Calculated properties

* hexagonal ordered W0.5Mo0.5N [#187], (0001) biaxial strain, ε = -2%: PET-MAD-S 1.6 (machine-learned potential) strain-induced change in total energy 14.28 meV/atom, average in-plane normal stress (+ tensile, − compressive) -12.20 GPa
* θ-Al2O3 [#12], [001] axis strained uniaxially by -2.4%: rigid-ion Morse (force field) strain-induced change in total energy 3.922 meV/atom, uniaxial stress (+ tensile, − compressive) -5.960 GPa
* orthorhombic CrGe2S3 [#71], [001] axis strained uniaxially by +2.4%: SevenNet-l3i5 (machine-learned potential) (remark: doubtful: it relaxed to a cell whose proportions differ from the given one's by over 8%) strain-induced change in total energy 0.908 meV/atom, uniaxial stress (+ tensile, − compressive) 0.658 GPa
* C15 ZrW2, [111] axis strained uniaxially by +2.4%: EAM (force field) strain-induced change in total energy 8.448 meV/atom, uniaxial stress (+ tensile, − compressive) 6.043 GPa
* cubic NiCu7 [#225], (001) plane strained biaxially by +2%, remaining dimensions unchanged: GGA-PBEsol (remark: doubtful) strain-induced change in total energy 8.916 meV/atom
* monoclinic SnSi3CGe3 [#8], [010] axis strained uniaxially by -1.5%: GFN1-xTB (tight binding) strain-induced change in total energy 0.596 meV/atom, uniaxial stress (+ tensile, − compressive) -0.668 GPa
* MoSe2, isolated sheet, uniaxial strain εyy = -2.4%, y in-plane and ⊥ shortest lattice vector: DFT-LDA strain-induced change in total energy 6.748 meV/atom, uniaxial stress as force per unit width (positive for tension) -2.996 N/m
* stannite Cu2ZnSnSe4, (001) biaxial strain, ε = +3%: GGA-PBEsol strain-induced change in total energy 7.373 meV/atom, average in-plane normal stress (+ tensile, − compressive) 1.666 GPa
* trigonal InGaAl4N6 [#156], (11-20) biaxial strain, ε = +0.8%: MACE-MPA-0+D3(BJ) (machine-learned potential) strain-induced change in total energy 1.506 meV/atom, average in-plane normal stress (+ tensile, − compressive) 2.678 GPa
* monoclinic Fe3Pt2Ni5 [#12], (001) biaxial strain, ε = +3%: PET-OMat-S (machine-learned potential) strain-induced change in total energy 11.22 meV/atom, average in-plane normal stress (+ tensile, − compressive) 3.686 GPa
* wurtzite ZnO, under uniaxial strain of +2% in the [1-100] direction, other dimensions fixed: Tersoff (force field) strain-induced change in total energy 2.971 meV/atom, uniaxial stress (+ tensile, − compressive) 3.941 GPa
* tetragonal CaMgTa2N4 [#119], (001) plane strained biaxially by -2.25%, remaining dimensions unchanged: GGA-PBE (remark: doubtful) strain-induced change in total energy 23.44 meV/atom